Simulation summary

Formula, Symmetry, System, Method, Remark, Result
substitutional Zr on the W site in amorphous Ni55W45, -, avg. over sites, PBEsol on r2SCAN geometries, not checked against measurements; a learned potential made the glass; only 1 site gave a value; sites were chosen for an easy hop of the host's atom, "binding energy with an adjacent tungsten vacancy, positive when binding is favorable 0.35 eV"
Al2Sc, Fd-3m, "free-standing 0.62 nm thick (110) film, 5 atomic layers, both faces Al-terminated", RPBE on rescaled r2SCAN geometries, functionals differ widely on its moments, maximum atomic magnetic moment 0.00 μB
HfSiO4, I41/amd, "Ti on Hf's site, charge +1, spin 1/2, about C1 symmetry, nucleus: Ti with 7 O at 1.93 to 2.23 Å, part of the defect, 2.82 Å from the atom with the most spin", HSE06, not checked against measurements, e²qQ/h of ⁴⁷Ti 30.9 MHz; asymmetry of the EFG tensor 0.16
atomic I adsorbed on Si-terminated NiSi2(111) precovered with 7.8 Cl per nm², -, 1.15 nm² cell, rev-vdW-DF2, "the surface itself rearranges; the layer rearranges into a higher form than its reference, and a lower one may exist", "net adsorbate charge (Bader partitioning of the electron density) -0.35 e; work function change upon adsorption, ΔΦ -0.18 eV; top harmonic vibrational frequency of the adsorbed species 138 cm^-1"